Computed values

Task: estimate the HSE06 on r2SCAN geometries result for a Ga atom (neighbours O at 1.84, 1.86, 1.90, 1.97 and 2.24 Å; nearest metal Zn at 2.95 Å; 4.84 Å from the defect) at an O vacancy (charge +1; the missing O was bonded to 2 Ga and 1 Zn; nearest metals Ga at 1.7 Å, Zn at 2.0 Å, Ga at 2.6 Å, Zn at 3.4 Å and Ga at 3.5 Å) in amorphous mixed oxide of indium, gallium and zinc in the atomic proportions 1:2:1 (remark: not checked against measurements; a learned potential made the glass; this method's Ga and In couplings were 30 to 70% too small in two measured radicals; the isotropic part lacks core polarization; this form is never the stable one in HSE06).
Answer: ⁶⁹Ga Fermi-contact hyperfine constant 85.0 MHz, ⁶⁹Ga principal HFCC (smallest in magnitude) 82.0 MHz, intermediate-magnitude principal value of the ⁶⁹Ga hyperfine tensor 82.0 MHz and gallium-69 principal hyperfine parameter A of largest magnitude 92.0 MHz

Task: estimate the HSE06 on r2SCAN geometries result for a Ga atom (neighbours O at 1.84, 1.89, 1.91 and 1.93 Å; nearest metal Ga at 3.13 Å; 4.45 Å from the defect) at an O vacancy (charge +1; the missing O was bonded to 2 In and 2 Ga; nearest metals Ga at 2.1 Å, In at 2.2 Å, In at 2.2 Å, Ga at 2.6 Å and Ga at 3.1 Å) in indium gallium oxide (amorphous, 1 In per 5 Ga) (remark: not checked against measurements; a learned potential made the glass; this method's Ga and In couplings were 30 to 70% too small in two measured radicals; the isotropic part lacks core polarization; this form is never the stable one in HSE06).
Answer: ⁶⁹Ga Fermi-contact hyperfine constant 117 MHz, ⁶⁹Ga principal HFCC (smallest in magnitude) 113 MHz, intermediate-magnitude principal value of the ⁶⁹Ga hyperfine tensor 114 MHz and gallium-69 principal hyperfine parameter A of largest magnitude 124 MHz

Q: What does HSE06 on r2SCAN geometries give for a Ga atom (neighbours O at 1.83, 1.89 and 1.90 Å; nearest metal Ga at 3.22 Å; 1.85 Å from the defect) with the most spin in its sphere at an O vacancy (charge +1; the missing O was bonded to 1 Ga and 2 Zn; nearest metals Ga at 1.9 Å, Zn at 2.3 Å, Zn at 2.5 Å, Ga at 3.3 Å and Ga at 3.5 Å) in gallium zinc oxide (amorphous, 5 Ga per 1 Zn) (remark: not checked against measurements; a learned potential made the glass; this method's Ga and In couplings were 30 to 70% too small in two measured radicals; the isotropic part lacks core polarization; this form is never the stable one in HSE06)?
A: The ⁶⁹Ga Fermi-contact hyperfine constant is 2472 MHz, the ⁶⁹Ga principal HFCC (smallest in magnitude) is 2400 MHz, the intermediate-magnitude principal value of the ⁶⁹Ga hyperfine tensor is 2401 MHz and the gallium-69 principal hyperfine parameter A of largest magnitude is 2616 MHz.

Task: estimate the r²SCAN result for a Ga atom (neighbours O at 1.79, 1.86 and 1.93 Å; H at 1.63 Å; nearest metal Ga at 3.28 Å; 1.63 Å from the defect) at an O vacancy holding one H (charge 0; as H on metal; the missing O was bonded to 2 Ga and 1 Zn; nearest metals Zn at 1.8 Å, Ga at 1.9 Å, Ga at 1.9 Å, Zn at 3.2 Å and In at 3.3 Å) in amorphous InGaZnO4 (remark: not checked against measurements; a learned potential made the glass; it may ionize in a larger cell; this method's Ga and In couplings were 30 to 70% too small in two measured radicals; the isotropic part lacks core polarization; this form is never the stable one in HSE06).
Answer: ⁶⁹Ga Fermi-contact hyperfine constant 78.5 MHz, ⁶⁹Ga principal HFCC (smallest in magnitude) 70.3 MHz, intermediate-magnitude principal value of the ⁶⁹Ga hyperfine tensor 71.7 MHz and gallium-69 principal hyperfine parameter A of largest magnitude 93.5 MHz